Crystal  Space group  System  Method  Result
ilmenite-type CuVO3  R-3, no. 148  N_O center  r2SCAN with HSE06 band edges  unpaired electrons (charge 0) 1; unpaired electrons (charge -1) 0.00
CuAu-ordered InAlAs2  -  (100) facet, outermost layer AlAs, subsurface InAs, from the bulk band edges  DFT-HSE06  ionization potential 5.50 eV